Computed values

## Cu6Zn7Al4Se8S8 (P1)
DFT (r2SCAN) results
net magnetic moment μ: 0.00 μB/atom

## tetragonal CePt2O4 (I41/a, tetragonal)
r2SCAN+U results
remark: the magnetic order is undecided
net magnetic moment μ: 0.08 μB/atom